Computed values

Formula & Symmetry & Functional & Remark & Result \\
\hline
C6H14CuO8 & P21/c & HSE06 hybrid DFT & - & largest sphere-integrated Cu moment magnitude 0.79 μ_B \\
CuGa2O4 & I41/amd & HSE06 hybrid DFT & - & largest sphere-integrated Cu moment magnitude 0.79 μ_B \\
LiRhTeO6 & P-31c & HSE06 hybrid DFT & - & largest sphere-integrated Rh moment magnitude 0.77 μ_B; largest sphere-integrated O moment magnitude 0.16 μ_B \\
SrTb2Fe2O7 & P42/mnm & HSE06 hybrid DFT & 4f moments left out & largest sphere-integrated Fe moment magnitude 3.92 μ_B \\